Simulation summary

Q: What does RPBE on rescaled r²SCAN geometries give for Mo (Im-3m) (remark: not checked against measurements)?
A: The ballistic conductance per cross-sectional area of the bulk crystal for [111] transport at 300 K is 1.22 ×10¹⁵ S/m².

Q: What does RPBE on rescaled PBEsol geometries give for Co (P63/mmc) (remark: not checked against measurements)?
A: The ballistic conductance per cross-sectional area of the bulk crystal for [0001] transport at 300 K is 1.34 ×10¹⁵ S/m².

Q: What does r2SCAN give for RuAl (#221) (remark: not checked against measurements)?
A: The ballistic conductance per cross-sectional area of the bulk crystal for [001] transport at 300 K is 1.27 ×10¹⁵ S/m².

Q: What does RPBE on rescaled r²SCAN geometries give for TiSi2 (Fddd) (with a the shortest axis and c the longest) (remark: not checked against measurements)?
A: The ballistic conductance per cross-sectional area of the bulk crystal for [100] transport at 300 K is 0.661 ×10¹⁵ S/m².

Task: estimate the PBEsol on rescaled r²SCAN geometries result for IrAl (#221) (remark: not checked against measurements).
Answer: ballistic conductance per cross-sectional area of the bulk crystal for [001] transport at 300 K 0.343 ×10¹⁵ S/m²

Task: estimate the r2SCAN result for NbP (#109) (remark: not checked against measurements).
Answer: ballistic conductance per cross-sectional area of the bulk crystal for [100] transport at 300 K 0.0603 ×10¹⁵ S/m²

Q: What does PBEsol on rescaled r²SCAN geometries give for Nb (#229) (remark: not checked against measurements)?
A: The ballistic conductance per cross-sectional area of the bulk crystal for [011] transport at 300 K is 1.91 ×10¹⁵ S/m².

Q: What does RPBE on rescaled r²SCAN geometries give for PtAl (#198) (remark: not checked against measurements)?
A: The ballistic conductance per cross-sectional area of the bulk crystal for [100] transport at 300 K is 0.232 ×10¹⁵ S/m².

Task: estimate the PBEsol on rescaled r²SCAN geometries result for TiN (Fm-3m) (remark: not checked against measurements).
Answer: ballistic conductance per cross-sectional area of the bulk crystal for [110] transport at 300 K 1.27 ×10¹⁵ S/m²

Task: estimate the PBEsol + non-self-consistent spin-orbit coupling on rescaled r²SCAN geometries result for W (#229) (remark: not checked against measurements).
Answer: ballistic conductance per cross-sectional area of the bulk crystal for [100] transport at 300 K 0.890 ×10¹⁵ S/m²

Task: estimate the RPBE on rescaled r²SCAN geometries result for RhAl (#221) (remark: not checked against measurements).
Answer: ballistic conductance per cross-sectional area of the bulk crystal for [010] transport at 300 K 0.479 ×10¹⁵ S/m²

Task: estimate the r2SCAN result for RhSi (Pnma) (remark: not checked against measurements).
Answer: ballistic conductance per cross-sectional area of the bulk crystal for [100] transport at 300 K 0.117 ×10¹⁵ S/m²